Calculated properties

- a-In-Zn-O (cation ratio In:Zn = 1:5), Zn atom (bonded to 4 O; 2.74 Å from the defect) at interstitial H (charge +1; as a hydroxyl; nearest metals Zn at 2.2 Å, Zn at 2.4 Å, Zn at 2.4 Å, Zn at 2.7 Å and In at 2.7 Å): r2SCAN (remark: not checked against measurements; a learned potential made the glass; includes a lasting rearrangement of the glass; without the cell's charged background, about 0.2 eV higher per unit of positive charge; with the core hole its sign may differ) initial-state Zn 1s core-level shift (CLS) from the mean Zn binding energy in the defect-free film 0.01 eV, initial-state chemical shift of the Zn 1s XPS binding energy from the same atom's defect-free value 0.22 eV
- CHC* → C2* + H* on the Al-terminated NiAl(100) surface: harmonic transition-state theory on r2SCAN+rVV10//rev-vdW-DF2 (remark: the same calculation in rev-vdW-DF2 missed its lab check on barriers) log10 of the forward rate constant in s⁻¹ at 200 °C 1.7, log10 of the forward rate constant in s⁻¹ at 300 °C 3.8, log10 of the forward rate constant in s⁻¹ at 400 °C 5.2, log10 of the reverse rate coefficient in s⁻¹ per surface site at 300 °C, for unit coverages of the reacting species 5.0